First-principles data

Ta$_3$V$_3$Rh$_2$ in R32, neutral tantalum-on-rhodium antisite defect, supercell size: 32 atoms, reference: pure elements; PET-MAD-S 1.6 (machine-learned potential); defect formation energy 1.46 eV
InGaSTe in Pm, neutral sulfur monovacancy (next to 1 Ga and 2 In), supercell size: 32 atoms, reference: pure elements; DFT-LDA (remark: doubtful: it includes the strain energy of another functional's geometry); defect formation energy 2.54 eV
BaZnP in C2/m, (110) surface plane, d$_{slab}$ = 11.7 Å; r2SCAN+SOC; electron affinity 2.29 eV
CaLa$_2$Se$_4$ in P2/m, neutral calcium-on-lanthanum antisite defect (site 1 of 2), supercell size: 28 atoms, reference: pure elements; DFT-LDA (remark: doubtful: it includes the strain energy of another functional's geometry); defect formation energy 1.68 eV
Nb8V2Mo in C2/m, (100) surface, 15.1 Å film; HSEsol; work function 4.13 eV
In$_2$GaAl$_2$As$_5$ in I$\bar{4}$m2, neutral arsenic monovacancy (next to 2 Ga and 2 In), calculated in a cell of 50 atoms; HSE; computed widest gap near the Fermi level 1.022 eV; computed gap between filled and empty levels 0.000 eV; net spin moment of the cell 1 μB; largest spin moment on one atom 0.106 μB
TaW in P$\bar{1}$, (100) surface plane, d$_{slab}$ = 10.5 Å; PET-OMat-S (machine-learned potential); surface energy 3.02 J/m2
MgHg3ZnTe5 in Cm, neutral Hg vacancy (site 1 of 3), 30-atom cell, from the pure elements; PET-OMat-S (machine-learned potential); defect formation energy 1.37 eV